Relaxed structures from a DFT study of interstitial Mo in MgZnO2 (Pmc21)

They can include metastable forms and reference structures, such as a clean host or a free molecule. Learned potentials proposed many of the starting structures, and made any amorphous part.

A periodic cell (Mg16MoO32Zn16, charge +2, atomic moments summing to 1.9 μB), relaxed in r2SCAN with forces of up to 0.42 eV/Å left:
65
Lattice="-6.5291 5.614 5.1527 -6.5291 5.614 -5.1527 -6.5291 -5.614 5.1527" pbc="T T T"
Mg -6.496 4.683 -2.511
O -8.144 3.733 -2.075
O -9.818 6.553 -2.06
O -4.891 3.764 -1.939
Mg -9.8 0.97 -0.082
Mg -6.628 1.037 -0.061
Zn -11.429 3.785 -0.109
Zn -8.185 3.781 -0.098
Mg -9.804 6.649 -0.103
Mg -3.256 0.924 -0.036
Zn -4.941 3.639 0.032
Zn -11.362 9.342 0
Mg -13.086 6.621 0.06
O -11.426 1.902 0.432
O -9.806 4.767 0.4
O -13.079 4.706 0.532
O -4.938 1.746 0.563
O -8.238 1.942 0.568
O -6.561 4.648 0.593
O -11.435 7.49 0.603
O -12.855 10.419 0.683
O -6.898 -0.681 0.832
Mg -9.762 4.819 2.325
Zn -11.562 1.779 2.356
Mg -3.248 -0.945 2.546
Zn -4.948 1.848 2.541
Zn -8.166 1.869 2.507
Mg -13.012 4.625 2.521
Mg -9.834 -0.923 2.569
Zn -14.689 1.859 2.552
Mg -6.575 4.634 2.552
Zn -14.72 7.466 2.554
Zn -11.427 7.516 2.591
Mg -16.331 4.544 2.668
Mg -6.647 -0.86 2.777
O -11.267 3.687 2.877
O -4.948 -1.844 2.996
O -16.316 6.471 3.105
O -13.079 6.512 3.112
O -9.799 6.564 3.148
O -8.247 -1.841 3.229
O -13.067 0.932 3.202
O -14.625 3.731 3.193
O -4.97 3.719 3.187
O -9.872 1.021 3.295
O -6.598 1.022 3.266
O -8.323 3.779 3.252
Mo -10.102 2.954 4.49
Mg -6.506 -4.643 5.043
Zn -8.139 -2 5.188
Mg -13.049 0.922 5.165
Zn -14.777 3.747 5.161
Mg -9.722 0.544 5.29
Zn -7.805 3.86 5.27
Zn -11.949 3.984 5.525
O -8.127 -3.854 5.73
O -11.284 1.626 5.707
O -14.68 1.876 5.72
O -8.323 1.93 5.656
O -9.587 4.638 5.7
O -16.351 4.755 5.761
O -9.792 -1.222 5.882
Zn -11.415 1.838 7.708
Zn -14.712 1.926 7.706
O -13.08 0.911 8.237

A periodic cell (Mg40MoO80Zn40, charge +5, atomic moments summing to 0.9 μB), relaxed in r2SCAN:
161
Lattice="13.0582 0 0 6.5291 5.614 -10.3053 6.5291 11.228 5.1527" pbc="T T T"
Mg 9.702 4.656 -7.869
Zn 11.645 7.533 -7.874
Zn 7.878 7.555 -7.908
Mg 6.499 4.617 -7.752
Mg 13.123 4.759 -7.764
Mg 9.791 10.312 -7.798
Mg 16.357 10.252 -7.771
Mg 16.326 4.646 -7.749
Zn 14.769 7.497 -7.733
Zn 17.942 7.461 -7.737
Mg 13.051 10.262 -7.705
Mg 19.629 10.267 -7.743
O 16.367 12.117 -7.167
O 6.533 6.485 -7.123
O 16.335 6.504 -7.103
O 18.005 9.343 -7.146
O 14.698 9.361 -7.134
O 13.067 12.102 -7.078
O 19.616 12.12 -7.149
O 22.854 12.116 -7.123
O 13.076 6.563 -6.991
O 8.273 9.253 -7.033
O 11.317 9.27 -7
O 9.995 6.47 -6.913
O 11.374 4.203 -6.831
Mg 9.722 8.165 -5.798
Mo 10.876 5.557 -5.407
Zn 12.169 3.17 -5.335
Zn 7.98 3.624 -5.2
Zn 15.047 3.585 -5.237
Zn 4.944 3.743 -5.158
Zn 14.838 9.44 -5.161
Mg 16.352 12.233 -5.21
Mg 22.839 12.17 -5.165
Mg 19.567 12.291 -5.208
Zn 14.701 14.977 -5.199
Zn 17.969 15.031 -5.231
Zn 21.222 14.964 -5.175
Mg 6.639 6.592 -5.149
Mg 16.457 6.606 -5.138
Mg 13.309 6.798 -5.061
Zn 17.929 9.373 -5.149
Zn 11.611 9.731 -5.074
Mg 13.132 12.264 -5.124
Zn 24.471 14.913 -5.141
Zn 20.911 9.519 -4.969
O 11.358 7.334 -4.73
O 12.637 4.939 -4.598
O 18.074 7.512 -4.563
O 8.222 7.629 -4.633
O 9.781 10.167 -4.633
O 21.22 13.079 -4.556
O 13.065 15.876 -4.555
O 16.338 15.964 -4.604
O 6.55 4.72 -4.545
O 16.361 4.733 -4.545
O 14.897 7.586 -4.498
O 13.225 10.377 -4.478
O 16.39 10.403 -4.514
O 11.427 13.018 -4.544
O 14.762 13.132 -4.536
O 17.954 13.185 -4.545
O 19.584 15.936 -4.534
O 22.845 15.889 -4.547
O 9.698 4.756 -4.421
O 19.432 10.497 -4.438
Zn 17.956 12.787 -2.692
Zn 4.911 1.845 -2.623
Zn 8.174 1.828 -2.559
Zn 14.699 1.828 -2.577
Mg 6.531 4.644 -2.573
Mg 13.022 4.67 -2.567
Mg 16.34 4.656 -2.573
Zn 8.207 7.456 -2.637
Zn 18.019 7.488 -2.566
Mg 9.796 10.244 -2.592
Zn 11.435 13.073 -2.562
Zn 14.708 13.086 -2.57
Zn 21.229 13.061 -2.598
Zn 11.44 1.802 -2.501
Zn 11.424 7.46 -2.483
Zn 14.807 7.514 -2.497
Mg 13.126 10.297 -2.493
Mg 16.339 10.258 -2.548
Mg 19.57 10.268 -2.474
Mg 9.77 4.612 -2.326
O 14.665 3.745 -2.095
O 13.101 6.546 -2.059
O 11.458 9.351 -2.098
O 4.899 3.721 -2.027
O 8.126 3.7 -1.957
O 11.445 3.704 -2.004
O 6.591 6.513 -1.993
O 9.822 6.515 -1.965
O 16.394 6.508 -1.972
O 8.167 9.351 -2.037
O 9.784 12.116 -1.997
O 11.404 14.961 -1.98
O 14.705 14.999 -1.973
O 21.17 14.973 -1.957
O 14.729 9.374 -1.947
O 17.953 9.357 -1.943
O 13.086 12.174 -1.947
O 16.342 12.158 -1.921
O 19.582 12.192 -1.872
Mg 6.555 0.932 -0.086
Mg 13.058 0.875 -0.06
Mg 3.289 0.961 -0.105
Zn 4.908 3.736 -0.071
Zn 14.701 3.734 -0.098
Zn 11.456 9.326 -0.05
Mg 9.806 0.921 0.009
Zn 8.133 3.701 0.04
Zn 11.472 3.685 0.018
Mg 6.554 6.519 -0.012
Mg 9.82 6.537 0.024
Mg 13.105 6.542 -0.037
Mg 16.36 6.535 -0.008
Zn 8.21 9.236 -0.031
Zn 14.731 9.332 0.035
Zn 17.94 9.265 0.044
Mg 9.836 12.113 -0.021
Mg 16.346 12.119 0.048
Mg 13.074 12.158 0.02
Mg 19.689 11.937 0.088
O 1.645 1.833 0.526
O 9.816 4.635 0.545
O 11.471 7.445 0.52
O 9.814 10.25 0.542
O 13.067 10.28 0.548
O 11.431 13.091 0.547
O 4.917 1.835 0.551
O 8.154 1.811 0.614
O 11.462 1.809 0.586
O 3.264 4.638 0.567
O 6.501 4.641 0.644
O 13.103 4.656 0.587
O 8.185 7.39 0.593
O 14.724 7.433 0.561
O 17.984 7.392 0.611
O 19.636 10.123 0.619
O 16.35 10.269 0.64
O 18.061 12.898 0.633
O 14.73 13.072 0.598
O 21.219 13.063 0.557
Zn 11.457 7.462 2.509
Zn 14.715 7.476 2.541
Mg 9.805 10.22 2.518
Mg 13.071 10.23 2.517
Zn 8.17 7.432 2.565
Zn 4.918 7.452 2.586
Mg 6.542 10.167 2.587
Mg 16.337 10.229 2.606
O 8.197 9.311 3.15
O 11.444 9.335 3.122
O 9.807 12.112 3.1
O 13.058 12.103 3.119
O 19.62 12.071 3.132
O 14.685 9.339 3.163
O 17.958 9.316 3.193
O 16.328 12.114 3.19

A periodic cell (Mg16MoO32Zn16, charge +5, atomic moments summing to 0.9 μB), relaxed in r2SCAN with forces of up to 0.27 eV/Å left:
65
Lattice="-6.5291 5.614 5.1527 -6.5291 5.614 -5.1527 -6.5291 -5.614 5.1527" pbc="T T T"
Mg -6.674 4.82 -2.569
O -8.153 3.695 -1.966
O -9.794 6.452 -2.027
O -4.956 4.103 -1.899
Zn -11.646 3.665 -0.141
Zn -7.915 3.724 -0.07
Mg -9.649 6.601 -0.13
Mg -9.756 0.943 0.003
Mg -12.995 0.988 0.028
Mg -6.508 1.01 0.032
Mg -13.019 6.527 0.026
Zn -11.435 9.548 -0.04
Mg -3.259 0.951 0.111
Zn -4.883 3.845 0.096
O -4.884 1.938 0.574
O -13.068 10.333 0.635
O -11.312 1.958 0.743
O -8.195 1.951 0.709
O -6.522 4.764 0.668
O -9.899 4.738 0.785
O -11.306 7.201 0.837
O -12.735 4.83 0.997
Mg -9.662 3.097 2.01
Mo -11.017 5.597 2.137
Mg -6.494 -1.035 2.435
Zn -14.8 1.892 2.519
Zn -14.778 7.483 2.49
Mg -3.279 -1.028 2.56
Mg -9.762 -0.8 2.629
Zn -4.833 1.875 2.562
Mg -6.606 4.666 2.626
Zn -11.803 8.067 2.573
Zn -11.596 1.655 2.695
Zn -7.796 1.73 2.734
Mg -13.292 4.517 2.928
O -4.912 -1.932 3.142
O -9.747 1.153 3.117
O -8.142 3.6 3.13
O -11.327 3.852 3.058
O -8.15 -1.798 3.193
O -6.319 0.731 3.249
O -4.963 3.717 3.205
O -16.288 6.522 3.207
O -12.784 6.468 3.154
O -9.928 6.522 3.202
O -13.225 1.009 3.286
O -14.92 3.675 3.259
Zn -8.305 -1.893 5.131
Mg -9.747 1.049 5.129
Zn -8.167 3.776 5.081
Zn -14.809 3.713 5.241
Zn -11.355 3.78 5.173
Mg -13.064 1.016 5.253
O -13.084 4.692 5.571
O -8.12 -3.711 5.703
O -11.397 1.914 5.699
O -8.066 1.876 5.723
O -9.756 -0.82 5.751
O -16.369 4.723 5.834
O -9.767 4.693 5.761
O -14.704 1.871 5.861
Mg -9.892 -0.942 7.72
Zn -11.394 1.808 7.685
Zn -14.578 1.939 7.787
O -13.032 0.932 8.378

A periodic cell (Mg16MoO32Zn16, charge +5, net moment 1 μB), relaxed in HSE06 with forces of up to 0.27 eV/Å left:
65
Lattice="-6.5291 5.614 5.1527 -6.5291 5.614 -5.1527 -6.5291 -5.614 5.1527" pbc="T T T"
Mg -6.643 4.707 -2.687
O -4.985 3.735 -2.227
O -8.209 3.738 -2.057
O -9.824 6.623 -2.01
Zn -5.275 3.437 -0.386
Zn -8.476 3.633 -0.174
Mg -6.564 0.867 -0.07
Mg -3.292 0.975 -0.03
Mg -9.794 6.584 -0.043
Zn -11.457 3.926 0.064
O -11.49 1.952 0.41
Zn -11.513 9.302 0.42
O -4.964 1.846 0.516
O -8.127 1.886 0.478
O -11.432 7.442 0.545
O -13.083 10.341 0.492
O -9.777 4.733 0.628
O -13.114 4.752 0.616
Mg -9.83 1.009 0.652
O -6.157 4.87 0.702
Zn -7.977 1.948 2.427
Zn -11.63 1.957 2.439
Zn -14.691 7.482 2.435
Mg -3.281 -0.856 2.529
Zn -14.756 1.945 2.53
Zn -4.862 1.922 2.48
Zn -11.447 7.329 2.515
Mg -9.781 -1.031 2.575
Mg -6.508 -0.87 2.603
Mg -13.093 4.66 2.58
Mg -9.839 4.666 2.592
O -9.814 0.962 2.703
O -4.755 4.076 2.728
Mg -6.684 4.643 2.728
O -16.494 6.401 2.816
O -8.129 -1.862 3.111
O -13.119 0.923 3.076
O -6.476 1.02 3.142
O -13.132 6.538 3.131
O -4.872 -1.712 3.226
O -11.448 3.713 3.206
O -8.255 3.698 3.177
O -9.807 6.534 3.171
O -14.602 3.714 3.321
Mg -16.199 4.636 3.66
Mg -9.668 1.421 4.572
Mg -13.13 1.01 5.002
Mg -6.608 -4.634 5.139
Zn -8.006 -1.925 5.052
Mg -6.546 0.984 5.107
Zn -11.417 3.81 5.169
Zn -8.203 3.804 5.165
O -9.806 -0.698 5.334
Zn -14.494 3.611 5.317
O -8.173 1.912 5.637
O -16.324 4.657 5.623
O -8.214 -3.702 5.711
O -11.329 1.609 5.69
O -9.816 4.715 5.732
O -14.689 1.783 5.774
O -13.003 4.682 5.812
Mo -10.926 -0.13 6.518
Zn -14.706 1.836 7.731
O -13.013 0.909 8.296
Zn -11.477 2.059 8.293

A periodic cell (Mg16MoO32Zn16, charge +4, net moment 2 μB), relaxed in HSE06 with forces of up to 0.37 eV/Å left:
65
Lattice="-6.5291 5.614 5.1527 -6.5291 5.614 -5.1527 -6.5291 -5.614 5.1527" pbc="T T T"
Mg -6.434 4.951 -2.833
O -8.059 3.755 -2.421
O -9.813 6.56 -2.095
O -5.063 3.762 -1.926
Zn -6.716 2.918 -1.311
Mg -9.821 6.673 -0.137
Mg -9.887 0.917 0.041
Zn -11.547 3.729 -0.043
Zn -11.373 9.342 -0.015
Mg -3.291 1.112 0.129
Mg -6.558 0.793 0.174
Zn -4.795 3.819 0.18
O -9.763 4.719 0.302
O -13.041 10.4 0.354
O -11.438 1.918 0.623
O -8.204 1.904 0.621
O -5.035 1.934 0.563
O -11.442 7.478 0.586
Mo -8.272 3.826 0.707
O -13.044 4.741 0.657
O -6.587 4.723 0.741
Zn -14.887 7.262 2.383
Mg -3.292 -0.925 2.535
Zn -11.297 7.389 2.496
Mg -9.845 -0.984 2.633
Mg -6.568 -1.027 2.643
Zn -4.942 1.877 2.574
Zn -14.686 1.966 2.616
Zn -11.459 1.972 2.595
Mg -16.318 4.646 2.632
Mg -13.057 4.689 2.623
O -8.17 3.727 2.687
Zn -8.209 1.694 2.783
Mg -6.464 4.749 2.905
O -6.533 0.881 3.148
O -8.225 -1.846 3.234
O -4.878 -1.848 3.154
O -9.887 0.903 3.167
O -13.069 1.003 3.216
O -4.875 3.724 3.169
O -14.681 3.821 3.234
O -16.379 6.512 3.239
O -11.458 3.8 3.256
O -9.785 6.586 3.303
O -13.12 6.654 3.283
Mg -9.778 4.673 3.385
Mg -6.57 -4.489 5.116
Mg -9.873 0.949 5.115
Mg -6.505 0.936 5.115
Zn -8.152 -1.815 5.199
Mg -13.094 1.022 5.176
Zn -14.754 3.724 5.199
Zn -11.546 3.667 5.242
O -9.791 4.714 5.546
O -8.183 1.816 5.61
Zn -8.108 3.724 5.632
O -8.171 -3.67 5.807
O -9.775 -0.86 5.817
O -14.755 1.837 5.757
O -11.443 1.829 5.786
O -13.118 4.605 5.849
O -16.364 4.693 5.831
Zn -14.726 1.913 7.732
Zn -11.449 1.883 7.749
O -13.096 1.02 8.338

A periodic cell (Mg16MoO32Zn16, charge +3, net moment 1 μB), relaxed in HSE06:
65
Lattice="-6.5291 5.614 5.1527 -6.5291 5.614 -5.1527 -6.5291 -5.614 5.1527" pbc="T T T"
Mg -6.429 4.933 -2.925
O -8.056 3.749 -2.719
O -9.789 6.538 -2.065
O -5.107 3.759 -1.95
Zn -6.917 3.067 -1.275
Zn -11.514 3.731 -0.063
Mg -9.795 6.626 -0.11
Mg -13.015 6.522 -0.024
Zn -11.338 9.295 -0.008
Mg -9.878 0.914 0.061
Mg -3.289 1.111 0.086
Mg -6.6 0.899 0.169
Zn -4.918 3.8 0.195
O -9.639 4.636 0.239
O -13.005 10.413 0.244
O -11.437 1.925 0.623
O -4.988 1.902 0.611
O -11.42 7.439 0.606
O -13.028 4.71 0.661
O -8.285 1.83 0.843
Mo -8.18 3.769 0.783
O -6.561 4.818 0.956
Zn -14.875 7.292 2.336
Mg -3.264 -0.922 2.467
Mg -6.56 -1.011 2.615
Zn -4.922 1.86 2.594
Zn -14.687 1.953 2.626
Zn -11.461 1.96 2.601
Mg -16.316 4.648 2.615
Mg -13.057 4.723 2.634
Zn -11.373 7.432 2.553
Mg -9.871 -1 2.655
O -8.108 3.685 2.846
Zn -8.222 1.66 2.892
Mg -6.443 4.772 3.027
O -4.857 -1.829 3.133
O -8.217 -1.837 3.228
O -9.938 0.869 3.206
O -6.502 0.86 3.183
O -13.074 0.963 3.204
O -4.84 3.708 3.192
O -14.676 3.819 3.22
O -11.454 3.803 3.222
O -16.363 6.524 3.233
O -9.796 6.597 3.255
O -13.155 6.692 3.264
Mg -9.763 4.674 3.359
Mg -6.568 -4.455 5.116
Mg -9.91 0.915 5.135
Zn -8.168 -1.808 5.199
Mg -13.093 0.999 5.185
Zn -11.553 3.706 5.212
Zn -14.744 3.753 5.191
O -8.194 1.764 5.54
Zn -8.097 3.702 5.504
O -9.797 4.722 5.483
O -14.743 1.864 5.738
O -8.178 -3.669 5.81
O -9.828 -0.906 5.8
O -11.455 1.866 5.776
O -16.365 4.682 5.846
O -13.116 4.669 5.813
Zn -14.728 1.92 7.712
Zn -11.437 1.897 7.741
O -13.088 1.081 8.354

A periodic cell (Mg16MoO32Zn16, charge +2, net moment 2 μB), relaxed in HSE06 with forces of up to 0.13 eV/Å left:
65
Lattice="-6.5291 5.614 5.1527 -6.5291 5.614 -5.1527 -6.5291 -5.614 5.1527" pbc="T T T"
Mg -6.44 4.931 -3.002
O -8.053 3.743 -2.884
O -5.114 3.786 -1.993
O -9.774 6.481 -1.966
Zn -7.049 3.156 -1.342
Mg -3.278 1.071 0.041
Zn -11.415 3.774 0.012
Mg -13.011 6.516 -0.015
Mg -9.786 6.542 -0.003
Zn -11.321 9.29 -0.009
Mg -9.829 0.925 0.052
Mg -6.559 0.905 0.121
Zn -4.943 3.757 0.131
O -12.967 10.446 0.195
O -11.398 1.926 0.621
O -4.95 1.88 0.627
O -11.419 7.438 0.61
O -13.032 4.691 0.65
Mo -8.085 3.715 0.823
O -9.729 4.683 0.812
O -8.21 1.797 0.884
O -6.51 4.784 1.022
Zn -14.879 7.31 2.274
Mg -3.25 -0.931 2.421
Mg -9.859 -0.987 2.635
Mg -6.529 -0.999 2.623
Zn -4.883 1.832 2.613
Zn -14.71 1.915 2.646
Zn -11.464 1.949 2.601
Mg -13.106 4.714 2.618
Zn -11.426 7.475 2.558
Zn -8.204 1.721 2.951
Mg -9.864 4.736 2.969
Mg -6.463 4.763 3.105
O -8.203 -1.825 3.221
O -4.818 -1.818 3.193
O -13.074 0.938 3.192
O -9.929 0.875 3.191
O -6.486 0.866 3.197
O -8.182 3.734 3.156
O -4.842 3.687 3.195
O -14.712 3.796 3.205
O -11.515 3.794 3.21
O -16.35 6.522 3.212
O -13.172 6.675 3.226
O -9.82 6.653 3.231
Mg -6.539 -4.423 5.107
Mg -9.923 0.897 5.12
Zn -8.172 -1.822 5.195
Mg -13.082 0.957 5.187
Zn -14.722 3.74 5.183
Zn -11.519 3.726 5.185
Zn -8.174 3.737 5.289
O -8.206 1.734 5.495
O -9.873 4.758 5.548
O -14.72 1.852 5.735
O -8.178 -3.69 5.817
O -9.851 -0.933 5.771
O -11.458 1.867 5.77
O -16.339 4.684 5.828
O -13.11 4.671 5.812
Mg -9.816 -0.972 7.743
Zn -14.721 1.932 7.707
Zn -11.425 1.918 7.74
O -13.079 1.1 8.344

A periodic cell (Mg16MoO32Zn16, charge +6), relaxed in HSE06 with forces of up to 0.14 eV/Å left:
65
Lattice="-6.5291 5.614 5.1527 -6.5291 5.614 -5.1527 -6.5291 -5.614 5.1527" pbc="T T T"
Mg -6.576 4.732 -2.497
O -4.952 3.749 -1.991
O -9.789 6.623 -1.967
O -8.218 3.899 -1.878
Zn -8.104 2.065 -1.83
Zn -11.103 3.627 -0.148
Zn -5.078 3.693 -0.055
Mg -13.018 0.902 -0.027
Mg -6.454 0.966 0.037
Mg -3.275 0.995 0.017
Mg -9.802 6.594 -0.001
Zn -8.15 3.972 0.116
Zn -11.648 9.23 0.221
O -8.12 1.956 0.413
O -11.455 1.894 0.512
O -4.873 1.921 0.608
Mg -9.771 1 0.713
O -9.838 4.746 0.667
O -6.486 4.762 0.659
O -13.49 4.884 0.745
O -11.435 7.405 0.673
O -13.11 10.335 0.711
Mg -6.439 -0.893 2.516
Zn -14.74 1.852 2.506
Zn -11.635 1.938 2.451
Zn -7.962 1.966 2.462
Mg -9.845 -1.017 2.623
Mg -3.272 -0.86 2.573
Zn -4.845 1.956 2.571
Mg -9.79 4.672 2.62
Mg -6.499 4.666 2.612
Zn -11.438 7.451 2.627
O -9.773 0.972 2.741
O -14.859 4.102 2.684
Mg -12.915 4.626 2.801
O -16.142 6.357 2.796
O -8.107 -1.874 2.945
O -4.878 -1.871 3.132
O -6.49 0.935 3.111
O -13.122 1.014 3.182
O -11.342 3.671 3.237
O -8.169 3.72 3.227
O -13.137 6.505 3.181
O -9.815 6.529 3.225
O -5.009 3.714 3.378
Mg -16.448 4.581 3.716
Mg -9.924 1.544 4.566
Zn -7.867 -2.187 4.783
Mg -6.423 1.001 5.024
Mg -13.042 0.99 5.142
Zn -8.172 4.019 5.135
Zn -11.419 3.814 5.221
O -9.783 -0.732 5.441
O -8.114 -3.769 5.707
O -8.268 1.513 5.724
O -14.689 1.816 5.748
O -11.406 1.913 5.686
Zn -14.633 3.675 5.718
O -16.337 4.658 5.662
O -13.062 4.722 5.693
O -9.804 4.73 5.776
Mo -8.653 -0.081 6.577
Zn -11.524 1.906 7.612
Zn -14.707 1.682 7.711
O -13.014 0.923 8.333

A periodic cell (Mg16MoO32Zn16, charge +3, net moment 3 μB), relaxed in HSE06 with forces of up to 0.29 eV/Å left:
65
Lattice="-6.5291 5.614 5.1527 -6.5291 5.614 -5.1527 -6.5291 -5.614 5.1527" pbc="T T T"
Mg -6.521 4.563 -2.704
O -9.779 6.451 -2.195
O -8.158 3.728 -2.042
O -4.888 3.752 -1.986
Mg -9.887 6.585 -0.254
Zn -8.158 3.657 -0.113
Mg -9.764 0.936 -0.016
Mg -6.552 0.936 -0.017
Zn -11.427 3.761 -0.011
Zn -4.887 3.76 -0.012
Mg -13.046 6.611 0.008
Mg -13 0.921 0.082
Mg -3.316 0.92 0.079
Zn -11.294 9.3 0.075
O -11.385 1.888 0.526
O -4.931 1.888 0.526
O -13.015 10.241 0.452
O -8.158 1.875 0.578
O -12.99 4.745 0.642
O -11.385 7.437 0.604
O -9.697 4.793 0.728
O -6.617 4.79 0.725
Mo -8.149 5.771 1.778
Mg -3.265 -1.051 2.45
Zn -11.426 1.825 2.492
Zn -4.891 1.826 2.491
Zn -14.688 1.863 2.497
Zn -8.159 1.89 2.54
Mg -9.803 -0.872 2.603
Mg -6.512 -0.871 2.603
Mg -16.27 4.661 2.604
Mg -13.105 4.661 2.604
Zn -14.687 7.437 2.555
Zn -11.417 7.475 2.566
Mg -10.052 4.487 2.87
Mg -6.268 4.491 2.867
O -13.068 0.836 2.959
O -8.159 3.936 3.044
O -9.692 6.473 3.147
O -4.899 -1.861 3.167
O -9.791 1.01 3.184
O -6.526 1.01 3.184
O -11.628 3.611 3.246
O -4.691 3.613 3.245
O -14.688 3.69 3.163
O -16.338 6.529 3.172
O -13.036 6.529 3.172
O -8.158 -1.636 3.294
Zn -8.157 -3.468 3.414
Mg -12.958 0.97 4.9
Zn -8.16 3.721 5.12
Mg -9.8 0.997 5.161
Zn -14.688 3.689 5.181
Zn -11.553 3.686 5.229
Zn -8.158 -1.654 5.314
O -8.158 -3.701 5.54
O -14.688 1.691 5.572
O -9.833 4.628 5.606
O -8.158 1.88 5.722
O -9.854 -0.869 5.795
O -11.46 1.823 5.756
O -16.268 4.696 5.796
O -13.109 4.696 5.796
Zn -11.428 1.862 7.718
O -13.15 0.863 8.303

A periodic cell (Mg16MoO32Zn16, charge +6), relaxed in DD-RSH-CAM with forces of up to 0.16 eV/Å left:
65
Lattice="-6.5291 5.614 5.1527 -6.5291 5.614 -5.1527 -6.5291 -5.614 5.1527" pbc="T T T"
Mg -6.578 4.73 -2.512
O -4.947 3.762 -2.002
O -9.794 6.612 -1.966
O -8.207 3.902 -1.867
Zn -8.112 2.061 -1.779
Zn -11.08 3.608 -0.152
Zn -5.083 3.688 -0.063
Mg -13.008 0.9 -0.025
Mg -3.287 0.991 0.013
Mg -9.811 6.594 -0.004
Mg -6.457 0.956 0.056
Zn -8.141 3.977 0.124
Zn -11.643 9.238 0.207
O -8.132 1.945 0.417
O -11.447 1.886 0.528
O -4.88 1.917 0.606
Mg -9.774 0.994 0.744
O -9.831 4.75 0.662
O -6.479 4.772 0.659
O -11.447 7.406 0.664
O -13.115 10.334 0.701
O -13.506 4.893 0.757
Mg -6.426 -0.875 2.52
Zn -14.742 1.812 2.482
Zn -11.625 1.96 2.468
Zn -7.982 1.976 2.487
Mg -9.844 -1.024 2.6
Mg -3.258 -0.866 2.569
Zn -4.846 1.958 2.574
Mg -9.792 4.682 2.609
Mg -6.471 4.683 2.607
Zn -11.442 7.455 2.624
O -14.851 4.134 2.677
O -9.78 0.964 2.758
Mg -12.915 4.663 2.795
O -16.126 6.349 2.78
O -8.102 -1.869 2.929
O -4.872 -1.861 3.132
O -6.494 0.945 3.128
O -13.116 1.008 3.172
O -11.36 3.709 3.211
O -8.149 3.759 3.191
O -13.132 6.516 3.206
O -9.819 6.529 3.226
O -4.982 3.731 3.373
Mg -16.431 4.592 3.727
Mg -9.976 1.366 4.607
Zn -7.887 -2.179 4.777
Mg -6.429 0.996 5.033
Mg -13.068 0.987 5.128
Zn -8.183 4.043 5.1
Zn -11.402 3.808 5.197
O -9.777 -0.723 5.457
O -8.115 -3.775 5.683
O -8.282 1.474 5.72
O -14.7 1.812 5.748
O -11.431 1.907 5.661
O -16.326 4.661 5.662
O -13.039 4.721 5.717
Zn -14.612 3.678 5.768
O -9.804 4.74 5.778
Mo -8.648 -0.083 6.588
Zn -11.541 1.925 7.592
Zn -14.708 1.67 7.707
O -13.012 0.93 8.34

A periodic cell (Mg16MoO32Zn16, charge +5, net moment 1 μB), relaxed in DD-RSH-CAM with forces of up to 0.34 eV/Å left:
65
Lattice="-6.5291 5.614 5.1527 -6.5291 5.614 -5.1527 -6.5291 -5.614 5.1527" pbc="T T T"
Mg -6.654 4.72 -2.674
O -4.984 3.736 -2.249
O -8.217 3.741 -2.061
O -9.82 6.612 -2.009
Zn -5.248 3.439 -0.398
Zn -8.498 3.617 -0.18
Mg -6.574 0.865 -0.066
Mg -3.283 0.965 -0.032
Mg -9.791 6.582 -0.045
Zn -11.467 3.925 0.068
O -11.478 1.941 0.412
O -4.963 1.838 0.494
O -8.135 1.88 0.488
O -11.427 7.437 0.547
Zn -11.517 9.304 0.487
O -13.091 10.346 0.524
O -9.788 4.734 0.624
O -13.119 4.757 0.621
Mg -9.827 1.007 0.694
O -6.135 4.88 0.699
Zn -11.624 1.963 2.45
Zn -7.979 1.961 2.436
Zn -14.684 7.487 2.414
Mg -3.295 -0.862 2.529
Zn -14.758 1.949 2.538
Zn -4.859 1.898 2.462
Zn -11.45 7.313 2.511
Mg -9.78 -1.022 2.565
Mg -6.503 -0.875 2.592
Mg -13.112 4.671 2.582
Mg -9.827 4.673 2.584
O -9.811 0.967 2.724
Mg -6.675 4.672 2.717
O -16.501 6.392 2.793
O -8.135 -1.849 3.101
O -13.118 0.931 3.09
O -6.479 1.013 3.135
O -13.137 6.541 3.141
O -4.88 -1.719 3.233
O -11.453 3.736 3.181
O -8.233 3.722 3.162
O -9.806 6.532 3.174
O -14.626 3.733 3.322
Mg -16.219 4.646 3.664
Mg -9.651 1.366 4.591
Zn -8.001 -1.932 5.045
Mg -13.13 1.009 5.01
Mg -6.53 0.979 5.096
Zn -11.412 3.845 5.142
Mg -6.606 -4.642 5.154
Zn -8.196 3.807 5.15
O -9.817 -0.717 5.323
Zn -14.507 3.617 5.31
O -8.161 1.907 5.611
O -16.329 4.669 5.618
O -8.21 -3.709 5.713
O -11.318 1.575 5.675
O -9.808 4.715 5.737
O -14.684 1.784 5.769
O -13.009 4.681 5.807
Mo -10.923 -0.143 6.514
Zn -14.705 1.839 7.731
O -11.285 -1.517 7.868
O -13.025 0.916 8.321
Zn -11.474 2.044 8.34
